Calculated properties

zinc-blende ZnSe (F-43m), under uniaxial strain of +2% in the [111] direction by PBEsol → softest optical mode frequency at q = 0 (negative if unstable) 202.8 1/cm
SnPbGe2 (Pmm2), biaxially strained by -2.4% in the (100) plane by r2SCAN → softest optical mode frequency at q = 0 (negative if unstable) 27.62 1/cm
CoAl3 (P4/mmm), under uniaxial strain of +2.4% in the [100] direction by PET-OMat-S (machine-learned potential) → softest optical mode frequency at q = 0 (negative if unstable) 41.34 1/cm
In5PAs4 (I-4), biaxially strained by +1% in the (001) plane by GFN1-xTB (tight binding) → softest optical mode frequency at q = 0 (negative if unstable) 41.23 1/cm